Computed values

[ωB97M-V//ωB97X-D3(BJ)] gaseous TaO(NH2)3, name: triamidooxotantalum: energy change of the cation on relaxation from the neutral geometry = -0.20 eV
[HSE06 on r2SCAN geometries] low-density non-crystalline InGaZnO₄ (mass density 4.75 g/cm³), O atom (bonded to 2 In and 1 Zn; 3.17 Å from the defect) at interstitial H (charge -1; as H on metal; nearest metals In at 1.7 Å, Zn at 3.2 Å, Ga at 3.4 Å, Ga at 3.7 Å and Zn at 3.8 Å) (remark: such values missed their lab check; a learned potential made the glass; usually not the lowest form at this charge): ¹⁷O quadrupolar coupling constant C_Q = 5.45 MHz
[PBEsol on r2SCAN+rVV10 geometries] FE Hf₀.₅Zr₀.₅O₂ (orthorhombic, Pca21, (001) orientation) contacted on both sides by TaN(001) electrodes shorted together, 8 cation planes thick, ordered alloy, rock-salt TaN strained to fit the film, abrupt single-domain model, polarization counted from cubic fluorite (remark: not checked against measurements; the electrode is strained by up to 6.9%): internal electric field along the film normal (positive along the polarization) = -1.5 MV/cm
[rev-vdW-DF2] clean Si(001)-(2×1) surface, band of the symmetric C-H stretch of CH3 bonded to Si (one mode per cell) at the reacting site after the step SiH3CH3(g) → SiH2CH3* + H* (at the two atoms of one dimer (bare Si and bare Si)), 2.4 nm² cell (remark: not checked against measurements; the product may have lower forms): IIR per cell (E ⊥ surface) = 0.1 km/mol
[RPBE//rev-vdW-DF2] reaction Ru(PhEt)(chd)* → Ru(cyclo[C(CHCH3)CHCHCHCHCH])(chd)* + H* on Ru(0001) precovered with 3.8 NH per nm², 1.59 nm² cell, PhEt: ethylbenzene, chd: 1,3-cyclohexadiene (remark: the reactant is unbound in this method, so this means little): activation barrier relative to the adsorbed reactant = 0.62 eV
[vdW-DF2] AsH₃ on W(110) with one threefold-hollow O per two surface W atoms in a (2×1) arrangement, coverage 0.88 per nm², intact (remark: at best metastable, as a reacted form is lower in r2SCAN+rVV10): shortest As-W bond length between adsorbate and surface = 2.81 angstrom
[HSE06-D3//r2SCAN+rVV10] Si(OEt)4 adsorbed on bare rutile SnO2(110), coverage 0.78 per nm², intact (remark: not checked against measurements; depends on the slab's thickness; at best metastable, as a reacted form is lower in r2SCAN+rVV10): binding energy to the surface (negative if bound) = -2.78 eV
[DFT-PBEsol] AlN(0001) covered by 3/4 ML NH₂ + 1/4 ML NH₃ at Al atop sites, band of the Al-N stretch of NH2 bonded to Al (mixed with the motion of the slab's own bonds; the higher in wavenumber of 2 such; one mode per cell), 1.0 nm² cell (remark: the slab has an unscreened polarization field; less sure, as it couples to atoms that were held): ω_harm = 715 cm^-1
[DFT-HSE06] complex of one oxygen vacancy and 2 hydrogen atoms near the a-HfO₂/a-InGaZn₄O₇ interface, 0.6 Å into the amorphous InGaZn4O7 from interface 1 (remark: one site in one model): net spin moment of the cell at charge +1 = 1 Bohr magnetons, highest Hirshfeld atomic spin density, on Ga, q = +1 = 0.40 Bohr magnetons
[PBEsol + Kubo-Greenwood] TaC [Fm-3m], randomly placed W atoms on Ta sites, 12.0 per 100 lattice sites, or 24% of the Ta sites, atoms at rest, averaged over directions (remark: not checked against measurements; over 15% unsure, as the sampled cells differ): residual resistivity ρ0 = 35.7 uOhm cm, ρ_res/c (c = defect concentration) = 3.0 μΩ cm per % of sites
[ωB97M-V//ωB97X-D3(BJ)] gas-phase dissociative ionization e⁻ + n-C6H14 → nBu⁺ (rearranged) + C2H5 + 2 e⁻, parent molecule: hexane: reaction threshold energy from thermochemistry at 0 K = 10.67 eV
[r2SCAN on r2SCAN+rVV10 geometries] pristine (001) facet of C54-type TiSi₂, surface Si atom (bonded to Si and 3 Ti, and to C of the adsorbate; 0.1 Å above the adsorbate-free surface's top heavy atom) beside intact adsorbed W(CO)6, coverage 0.64 per nm² (remark: the thin slab distorts; the surface is metastable, as it has a lower form; at best metastable, as a reacted form is lower): Bader effective charge of silicon in the ground state = 0.27 e, final-state Bader charge of Si, including the core-hole charge = -0.43 e
[a collision-limit estimate on PBE0-D3(BJ)] the gas-phase reaction [GaH2Cl]2 → 2 GaH2Cl (remark: not checked against measurements): log10 of the upper limit to the high-pressure-limit rate constant (s⁻¹) at 200 °C = 5.8, log10 of the upper limit to the high-pressure-limit rate constant (s⁻¹) at 300 °C = 7.9, log10 of the upper limit to the high-pressure-limit rate constant (s⁻¹) at 400 °C = 9.3
[HSE06 on r2SCAN geometries] a-In-Ga-O (cation ratio In:Ga = 3:1), Ga atom (bonded to 6 O; to 5 O without the defect; 2.59 Å from the defect) at an O vacancy holding two H (charge +2; as one H on metal and a hydroxyl; the missing O was bonded to 3 In; nearest metals In at 1.8 Å, In at 2.2 Å, In at 2.3 Å, In at 3.7 Å and In at 3.7 Å) (remark: such values missed their lab check; a learned potential made the glass): C_Q(⁷¹Ga) = 17.7 MHz
[LDA on r2SCAN+rVV10 geometries] slab of Pca2_1 Hf₀.₅Zr₀.₅O₂(111) in contact on both sides with the (111) surface of short-circuited rhodium electrodes, 6 cation planes thick, ordered alloy, fcc Rh strained to fit the film, abrupt single-domain model, polarization counted from cubic fluorite, polarized from bottom to top, with one O vacancy in the outermost layer at the top interface, one per 45 Å², neutral cell (remark: not checked against measurements): uncorrected vacancy formation energy referenced to O₂ at 0 K = 3.70 eV
[DFT-HSE06] zinc-blende AlSb, Cr dopant on an Al site (Cr_Al) (remark: spin-orbit coupling matters here, and is left out; less sure for a partly filled d or f shell; this method missed its lab check): (0/-) charge transition level above the VBM = 0.55 eV, (0/-) charge transition level below the CBM = 1.21 eV, (-/2-) charge transition level above the VBM = 1.37 eV, (-/2-) charge transition level below the CBM = 0.39 eV